{"compound": "HfCo₂P₂", "space_group": "P3̄m1, No. 164", "method": "DFT (r2SCAN)", "density of states within about 0.2 eV of the Fermi energy [states/eV per atom]": 0.738}
{"compound": "TiMo2CrN4", "space_group": "Cm", "method": "PBEsol+DMFT", "long-time d-shell moment in the paramagnet (maximum over sites) [μB]": 1.226, "max. instantaneous d moment [μB]": 2.167}
{"compound": "Pt5Se8Te2", "space_group": "P-3m1", "system": "neutral Pt vacancy (site 2 of 3), 45-atom cell, from the pure elements", "method": "HSE06+D3(BJ)", "remark": "doubtful: it includes the strain energy of another functional's geometry", "formation energy E_f [eV]": 2.84}
{"compound": "SrCa2N2", "space_group": "P-3m1", "method": "r²SCAN+rVV10", "calculated band gap [eV]": 2.14}